Simulation summary

olivine-type cobalt(III) phosphate, nickel at the cobalt position (NiCo), 25% Ni substitution
functional: TASK
remark: not the ground state
calculated HOMO-LUMO energy gap ΔE$_{HL}$: 0.048 eV